First-principles data

* amorphous In-Ga mixed oxide with a molar In-to-Ga ratio of 1:5, Ga atom (bonded to 5 O; 2.77 Å from the defect) at an O vacancy with one H 4.1 Å away (charge +1; as H on metal; the missing O was bonded to 3 Ga; the metals nearest to the vacant site are Ga at 2.2 Å, Ga at 2.6 Å, Ga at 2.9 Å, Ga at 3.1 Å and Ga at 3.1 Å): r2SCAN (remark: not checked against measurements; a learned potential made the glass; without the cell's charged background, about 0.2 eV higher per unit of positive charge; with the core hole its sign may differ) initial-state Ga 1s core-level binding energy shift relative to the Ga average in the defect-free film -0.04 eV, initial-state gallium 1s core-electron binding energy minus that of the same atom without the defect -0.08 eV
* amorphous In-Ga mixed oxide with a molar In-to-Ga ratio of 1:2, Ga atom (bonded to 4 O; 2.96 Å from the defect) at interstitial H (charge -1; as a hydroxyl; nearest metals Ga at 2.3 Å, Ga at 2.4 Å, Ga at 2.6 Å, Ga at 3.0 Å and In at 3.3 Å): r2SCAN (remark: not checked against measurements; a learned potential made the glass; metals trap two of the electrons, and in HSE06 such forms are almost never as stable as charge +1; without the cell's charged background, about 0.2 eV higher per unit of positive charge; with the core hole its sign may differ) initial-state Ga 1s core-level binding energy shift relative to the Ga average in the defect-free film 0.21 eV, initial-state gallium 1s core-electron binding energy minus that of the same atom without the defect -0.17 eV
* amorphous multicomponent oxide with In, Ga and Zn cations in a mole ratio of 1:4:1, Ga atom (bonded to 5 O; 2.74 Å from the defect) at interstitial H (charge -1; as a hydroxyl; nearest metals Ga at 2.3 Å, Ga at 2.5 Å, Ga at 2.5 Å, Ga at 2.6 Å and Ga at 2.7 Å): r2SCAN (remark: not checked against measurements; a learned potential made the glass; it may ionize in a larger cell; metals trap two of the electrons, and in HSE06 such forms are almost never as stable as charge +1; without the cell's charged background, about 0.2 eV higher per unit of positive charge; with the core hole its sign may differ) initial-state Ga 1s core-level binding energy shift relative to the Ga average in the defect-free film 0.24 eV, initial-state gallium 1s core-electron binding energy minus that of the same atom without the defect 0.01 eV